First-principles data

Formula	Space group	System	Functional	Density of states within about 0.2 eV of the Fermi energy [states/eV per atom]
(100)-oriented tetragonal HfNiGe2 surface	P4/nmm, tetragonal	5.7 Å film	SOGGA	0.596